Simulation summary

## Mn2Fe3Ni7 (Fmmm, #69)
SevenNet-0 (machine-learned potential) results
bulk modulus B0: 135 GPa

## Ni2GeSi (Pmc21, #26)
MACE-MPA-0 (machine-learned potential) results
Voigt–Reuss–Hill shear modulus: 66.92 GPa
Hill-averaged Young's modulus: 174.5 GPa

## Li2Mg3As2S (P4/mmm, #123), v_{Mg}^{0} (6-fold site), pure-element reservoirs, 32-atom supercell
RPBE results
remark: doubtful: it includes the strain energy of another functional's geometry
energy of formation: 2.34 eV

## TaMoCN (P-6m2, #187), (11-20) surface plane, 10.8-Å-thick slab
r2SCAN results
γ_surf: 1.41 J/m²

## chalcopyrite CuInS2 (I-42d), Pb substituting for Cu, 1 in 8
PBEsol results
a: 5.566 Å
c: 11.23 Å
mean dopant–neighbour distance over the 4 closest atoms: 2.773 Å
relative change in mean atomic volume: 5.122 %

## CoSb2O6 (cobalt antimonate) (P42/mnm, #136), (100) surface plane, 9.3-Å-thick slab
PBEsol results
γ_surf: 1.27 J/m²

## HfTa2Si6 (C222, #21), v_{Si}^{0} (10-fold site), pure-element reservoirs, 36-atom supercell
r2SCAN results
energy of formation: 2.59 eV

## Zn3S2Se (Imm2, #44), (010) surface plane, 5.8-Å-thick slab
HSE06@PBE results
theoretical Eg^dir: 3.112 eV